- bixbyite In2O3 (space group Ia-3), Ti on In's site next to interstitial O, charge 0, spin 1/2, on the In site with 6 O at a mean 2.19 Å, about C1 symmetry, nucleus: In with 6 O at 2.13 to 2.25 Å, 3.03 Å from the atom with the most spin: r2SCAN on HSE06 geometries (remark: this charge is never the stable one) ¹¹⁵In nuclear quadrupole coupling constant 134 MHz, ∫(ρ↑ − ρ↓) dV over the atom's Voronoi cell -0.003 electrons
- InGaZnO4 (space group P2/m), Al on Ga's site next to N on O's site, Ga and Zn ordered in rows, charge +2, spin 1/2, on the O site with 2 Ga and 2 Zn at a mean 1.99 Å, about Cs symmetry, nucleus: In with 6 O at 2.13 to 2.23 Å, 3.02 Å from the atom with the most spin: r2SCAN on HSE06 geometries ¹¹⁵In nuclear quadrupole coupling constant 145 MHz, ∫(ρ↑ − ρ↓) dV over the atom's Voronoi cell -0.001 electrons